Calculated properties

F-terminated α-quartz SiO₂(0001) (9.7 F/nm²), etch step (*O)2SiF2 + HF(g) + NH3(g) → (*O)SiF3 + *OH + NH3(g) (HF breaking the Si-O back bond, with NH3 as the proton's relay), 1.44 nm² supercell by transition-state theory on HSE06-D3(BJ)//r²SCAN+rVV10 with a CCSD(T) cluster correction (remark: r2SCAN+rVV10 missed its lab check on barriers; a barrierless path may exist; a higher saddle may lie on the way; the products lie above the transition state; the saddle covers only a later part of the step) → log10 of the barrier-crossing rate constant in s⁻¹ from the path's initial state at 25 °C 10.2, log10 of the barrier-crossing rate constant in s⁻¹ from the path's initial state at 250 °C 11.3, log10 of the barrier-crossing rate constant in s⁻¹ from the path's initial state at 600 °C 11.9